Computed values

[PBEsol ΔSCF on r2SCAN+rVV10 geometries] Ru(0001) with one hcp-bound O atom per four top-layer Ru atoms (2×2 periodicity), surface Ru atom (bonded to H and 9 Ru, and to S of the adsorbate; 1.2 Å below the adsorbate-free surface's top heavy atom) beside reacted PhSH (split into C6H5S (on O and Ru) and H (on Ru)), 0.99 nm⁻² coverage (remark: its lab check passed, but had no case like this; other products may be lower): BE(Ru 3d5/2) relative to the Fermi edge with single-line experimental calibration = 279.84 eV, Ru 3d5/2 chemical shift referenced to the substrate's own Ru 3d5/2 line = -0.15 eV